First-principles data

r²SCAN+rVV10 gives Cs2BaI2Cl2 (I4/mmm) a Cl 3p PDOS per atom integrated over occupied states of 5.8 and a band center ε_3p − E_VBM of occupied Cl states of -2.03 eV. r²SCAN predicts that Ca₄YPt₅ (P4/mmm, No. 123) has an Y 4d PDOS per atom integrated over occupied states of 2.1, an Y 4d-band center vs. EF (occupied states) of -3.25 eV, a Pt 5d PDOS per atom integrated over occupied states of 9.4 and a Pt 5d-band center vs. EF (occupied states) of -2.76 eV. r²SCAN predicts that CaPdCuAl (R3m, No. 160) has a Pd 4d PDOS per atom integrated over occupied states of 9.5, a Pd 4d-band center vs. EF (occupied states) of -3.51 eV, a Cu 3d PDOS per atom integrated over occupied states of 9.8, a Cu 3d-band center vs. EF (occupied states) of -3.13 eV, an Al 3p PDOS per atom integrated over occupied states of 2.7 and an Al 3p-band center vs. EF (occupied states) of -2.65 eV. r²SCAN+U gives ZnNiSnF6 (P312) a Sn 5p PDOS per atom integrated over occupied states of 0.6, a band center ε_5p − E_VBM of occupied Sn states of -4.83 eV, a F 2p PDOS per atom integrated over occupied states of 5.7 and a band center ε_2p − E_VBM of occupied F states of -4.34 eV.